formula, case, theory, remark, result
V_O defect in the interface region of a-Al2O3 on a-InGa3Zn2O8, "2.3 Å into the amorphous InGa3Zn2O8 from interface 2, total charge 0, reaction: the O vacancy + H2 → 2 H on its cations", r²SCAN, "one path at one site in one model; only one step of a longer route, starting from an intermediate; not checked against measurements", energy of the initial state with respect to the neutral site plus free H2 0.88 eV; apparent activation energy relative to the separated neutral site and gas-phase H2 1.32 eV
a regular In-O bond near the interface of Al2O3 on cation-terminated In0.5Ga0.5As(001), "0.5 Å into the amorphous Al2O3 from interface 1, the upper cation-terminated (001) face of In0.5Ga0.5As against Al2O3, total charge 0, reaction: among the atoms of In-O + H2, a step that breaks As-In, As-In, Ga-O, In-O and H-H and forms In-O, In-O, Ga-H and O-H", HISS, one path at one site in one model; not checked against measurements, energy of the initial state with respect to the neutral site plus free H2 0.53 eV
regular bond between Al and O near the interface of amorphous Al2O3 on (001) SnO, "0.4 Å into the amorphous Al2O3 from interface 1, total charge 0, reaction: Al-O + H2 → Al-H + H-O", HISS, one path at one site in one model; an end point may not be fully relaxed; may include a change elsewhere in the stack; not checked against measurements, energy of the initial state with respect to the neutral site plus free H2 1.01 eV; apparent activation energy relative to the separated neutral site and gas-phase H2 1.40 eV
regular Si-O bond near the HfO2/Si(001) interface, "0.4 Å into the Si from interface 1, the upper (001) face of Si against HfO2, total charge 0, reaction: Si-O + H2 → Si-H + H-O", HISS, one path at one site in one model; not checked against measurements, energy of the initial state with respect to the neutral site plus free H2 0.42 eV; apparent activation energy relative to the separated neutral site and gas-phase H2 2.69 eV; relative energy of the final state (zero: separated neutral site and H2 gas molecule) 2.49 eV